DFT results

[HSE06] β-Ga₂O₃, Cl at the O position next to Be at the Ga position, energetically preferred configuration in each charge state (remark: the supercell may bias an open shell's anisotropy; a charge isn't stable at this strain; not checked against measurements): transition level above the valence band top at -2% biaxial strain in the (001) plane (+1/0) = 0.387 eV
[HSE06] HfSiO4 in I41/amd, Si on Hf's site next to Si on Hf's site, in its lowest form at each charge (remark: the supercell may bias an open shell's anisotropy; it may have changed its form; not checked against measurements): transition level above the valence band top at -2% biaxial strain in the (001) plane (+1/0) = 0.447 eV